First-principles data

HSE06 + transition-state theory with r2SCAN prefactors predicts that interstitial H in amorphous In-Ga-Zn oxide (In:Ga:Zn = 1:3:6) (154-atom sample no. 6) (remark: a learned potential made the glass; the activation energy is too high, to judge by measurements) has a log10 of the diffusion prefactor in cm²/s (charge +1, 100 to 400 °C) of -1.7.
DD-PBE0 + transition-state theory with r2SCAN prefactors predicts that interstitial H in amorphous In-Zn-O with an In/Zn atomic ratio of 2/1 (168-atom cell, configuration 1) (remark: a learned potential made the glass; the activation energy is too high, to judge by measurements) has a log10 of the diffusion prefactor in cm²/s (charge +1, 100 to 400 °C) of -0.9.